DFT results

compound & space group & functional & result \\
\hline
Hf₁₅SiO₃₂ & P1, #1 & r2SCAN shifted to the HSE06 gap & static refractive index n(0) 2.06; electronic part of the relative permittivity (εel) 4.24; refractive index at 589 nm 2.09; long-wavelength birefringence 0.057; Δn(589 nm) 0.060; Abbe number Vd 51 \\
Rh₄Fe₃Cr₂ & C2/m, #12 & r2SCAN & N(EF) 0.79 per eV per atom \\
RhMgBa₂O₆ & Fm-3m, #225 & r2SCAN & Rh-site field-gradient asymmetry parameter 0.00; electric field gradient Vzz at O 8.54 ×10²¹ V/m²; O-site field-gradient asymmetry parameter 0.00; abs(CQ) for O 5.29 MHz; highest O NQR frequency 1.59 MHz \\
AuPd₂Sb & P4/mmm, #123 & r2SCAN & CIE 1976 lightness 81; a* (CIELAB colour) 2; CIE b* 2; chroma (C*ab) 2 \\
Pd3Pt2 & I4/mmm & r2SCAN & elastic modulus c11 330 GPa; elastic modulus c12 138 GPa; elastic modulus c13 184 GPa; elastic modulus c33 263 GPa; elastic modulus c44 84.2 GPa; elastic modulus c66 38.0 GPa \\
ThPbK₂S₄ & P2/m, #10 & HSE06 & computed smallest direct band-gap energy Eg,dir 2.79 eV; computed electronic band gap Eg with SOC included 2.48 eV; computed smallest direct gap including spin–orbit coupling (SOC) 2.77 eV \\
La2MnPd3Sn4 & P-4m2 & r2SCAN & number of electrons in occupied 4d states per Pd atom 9.3; occupied Pd 4d band center relative to the Fermi level -3.36 eV; number of electrons in occupied 5s states per Sn atom 1.4; occupied Sn 5s band center relative to the Fermi level -7.65 eV; number of electrons in occupied 5p states per Sn atom 2.9; occupied Sn 5p band center relative to the Fermi level -2.75 eV \\
Pt₂Rh₃Nb₃ & Pmmm, #47 & r2SCAN & average atomic basin volume of niobium from Bader analysis 12.8 Å^3; average atomic basin volume of rhodium from Bader analysis 15.7 Å^3; average atomic basin volume of platinum from Bader analysis 18.6 Å^3 \\
VCu₂O₅ & Pnnm, #58 & r2SCAN & electron effective mass me* along the a direction 1.9 m_0; electron effective mass along b 8.3 m_0; c-axis electron effective mass 8.5 m_0 \\
GaCu₃La₂ & Fmmm, #69 & r2SCAN & absorption cross section per unit volume of a small sphere in water from 400 to 700 nm 28 μm²/μm³; absorption cross section per unit volume of a small sphere in water from 700 to 1350 nm 4.2 μm²/μm³ \\
IrTlNa₂F₈ & Cmmm, #65 & r2SCAN & average electron effective mass 1.80 m_0 \\
K₅NaCe₂S₆O₂₄ & C2/m, #12 & r2SCAN+U & number of electrons in occupied 3p states per K atom 6.0; occupied K 3p band center relative to the valence band maximum -13.00 eV; number of electrons in occupied 5d states per Ce atom 1.1; occupied Ce 5d band center relative to the valence band maximum -5.64 eV; number of electrons in occupied 4f states per Ce atom 1.2; occupied Ce 4f band center relative to the valence band maximum -0.20 eV \\
Sc3Pd12Al & P4/mmm & r2SCAN & computed energy band gap 0.00 eV \\
Li2Ni3F8 & C2/m & r2SCAN+U & computed smallest direct band-gap energy Eg,dir 4.96 eV \\
Bi₂AgSr₂ & C2/m, #12 & r2SCAN+rVV10 & elastic modulus c11 62.7 GPa; elastic modulus c12 23.5 GPa; elastic modulus c13 23.6 GPa; elastic modulus c22 75.3 GPa; elastic modulus c23 25.2 GPa; elastic modulus c33 68.8 GPa \\
ZnTiO3 & R-3c & r2SCAN & bulk-to-shear modulus ratio 2.15; P-wave velocity VP 8.26 km s⁻¹; shear wave velocity 4.43 km s⁻¹; average acoustic velocity 4.94 km s⁻¹; Debye temperature θD 678 K; κL,min 2.0 W m-1 K-1 \\
Ti6Rh5Pd & Immm & r2SCAN & average Bader charge of Ti 1.39 e; average Bader charge of Rh -1.43 e; average Bader charge of Pd -1.23 e \\
NiCo₃La₂ & R-3m, #166 & r2SCAN & rigidity modulus 31.2 GPa; modulus of elasticity in tension 83.7 GPa; ν 0.34; mass per unit volume 8.45 g/cm³; modulus of hydrostatic compression 84.6 GPa; elastic anisotropy index Aᵁ 0.53 \\
Pa₂KO₅F & P4/mmm, #123 & r2SCAN & DOS effective mass md* of the conduction band 8.0 m_0; effective density of states at the conduction band edge at room temperature 5.6e+20 per cm³; energy offset of the second conduction band from the first 0.00 eV; effective mass of holes 0.91 m_0; effective hole mass for density of states calculations 2.2 m_0; effective density of states for holes at room temperature 8.1e+19 per cm³ \\
AlMg₁₁Sr & C2/m, #12 & r2SCAN & number of electrons in occupied 3p states per Al atom 3.7; occupied Al 3p band center relative to the Fermi level -2.44 eV \\
Mg2IrGa & P63/mmc & r2SCAN & worst-axis ρ0λ 14.4 ×10⁻¹⁶ Ω m² \\
Rh₃MnTi₂ & Cmmm, #65 & r2SCAN & CIE 1976 lightness 77; a* (CIELAB colour) 1; CIE b* -3; chroma (C*ab) 3 \\
TaFr₂SCl₅ & I4mm, #107 & r2SCAN+rVV10 & me* in the ab plane 1.6 m_0; c-axis electron effective mass 11 m_0 \\
Pt2Cu9Au & P4/mmm & r2SCAN & formation enthalpy -0.13 eV atom⁻¹ \\